Calculated properties

Calculations on chromium dichloride (CrCl2) [#58] with r²SCAN+rVV10 yield a formation energy per atom of -1.45 eV atom⁻¹. When it is measured, the formation enthalpy is -94.5 kcal/mol, or -1.37 eV/atom (orthorhombic, 298 K).

With r2SCAN, we obtain for Zn2Be3Cu5 [#123] a formation energy per atom of -0.11 eV atom⁻¹.